Calculated properties

Compound; Space group; System; Method; Result
W3Au; #223; +0.8% uniaxial strain parallel to [111]; HISS; "E_strained − E_unstrained -0.015 meV/atom; σ_uniaxial (tensile > 0) -0.116 GPa"
Ba4RhP; C2/m; +0.8% biaxial strain in the (001) plane; MACE-MPA-0 (machine-learned potential); "E_strained − E_unstrained 0.347 meV/atom; mean in-plane stress (negative in compression) 0.147 GPa"